DFT results

The (11-20) surface of CaGeO3 (R-3) (10.3 Å film) was studied in rigid-ion Morse (force field), where its surface energy σ equals 1.36 J m⁻².